compound & space group & case & theory & ¹⁷O nuclear quadrupole coupling e²Qq/h [MHz] & spin-up minus spin-down electron count in the atom's Voronoi cell [electrons] \\
\hline
alpha-quartz SiO2 & P3221 & As on Si's site next to a vacancy of O, charge 0, spin 1/2, about C1 symmetry, nucleus: O with 2 Si at 1.62 Å, 1.62 Å from the atom with the most spin, the higher in isotropic coupling's size of 2 such & r²SCAN on HSE06 geometries & -4.70 & 0.069 \\